Calculated properties

1. InGaCrAlO₆ (R3, No. 146), ↑↑ spin arrangement: SOGGA computed band gap 1.21 eV